Computed values

Within EAM (force field), FeCo₂NiPd (space group P-1, #2) (P-1 atomic arrangement with 60% mixed pairs) is found to have an energy relative to the P-1 order with 80% unlike pairs of 4.442 meV/atom.